Computed values

α-quartz SiO2(0001) with 9.7 geminal silanols per nm², band of the rock of CH3 bonded to Si (the highest in wavenumber of 3 such; 3 modes per cell) at the reacting site after the step O-H* + SiMe3(NMe2) → O-SiMe3* + HNMe2, 1.4 nm² cell; PBEsol (remark: not checked against measurements; the product may have lower forms; rough, from few k-points); IR intensity per cell summed over both in-plane directions 480 km/mol